DFT results

Formula & Space group & Method & Result \\
\hline
CaInSe2 & P4/mmm & r2SCAN+rVV10 & modulus of rigidity 24.1 GPa; elastic modulus (E) 63.4 GPa; negative ratio of transverse to axial strain 0.31; density 5.11 g/cc; K 56.5 GPa; universal anisotropy 0.60 \\
C7H13Cl2Mo2NO6 & P-1 & r2SCAN+rVV10 & m*$_{h}$ (12° off [111]) 21 m_0 \\